formula & system & method & remark & sliding energy barrier per unit area [meV/Å²] & max. interlayer shear stress [MPa] & C$_{11}$ (2D, monolayer) [N/m] & C$_{12}$ (2D, monolayer) [N/m] \\
\hline
a bilayer of H-MoSTe (S-Mo-Te from the bottom) on H-MoSTe (Te-Mo-S from the bottom) sliding from AbA BcB to AbA CaC stacking & sites lettered from the bottom, anions in capitals & r2SCAN+rVV10 & not checked against measurements & 1.837 & 478 & 114.6 & 24.9 \\